Computed values

Formula & Space group & System & Theory & Remark & Smallest-magnitude principal Os-189 HFCC [MHz] & ¹⁸⁹Os A-tensor principal component (middle by magnitude) [MHz] & Strongest principal component of the osmium-189 hyperfine interaction [MHz] \\
\hline
tetragonal SrTiO3 & I4/mcm & Os on Ti's site, charge +3, spin 1/2, about C1 symmetry, nucleus: Os with 6 O at 1.82 to 1.89 Å, part of the defect and with the most spin & hybrid DFT (HSE06) & transition-metal guests' couplings missed their lab check; much of the isotropic part may be the PAW potential's error; the PAW potential made test molecules' isotropic parts too large; some of the distortion may be the host's own; the orbital term is left out, and may be large; the isotropic part lacks core polarization; in a test radical the isotropic part was over 25% off the all-electron value & -245 & -246 & -472 \\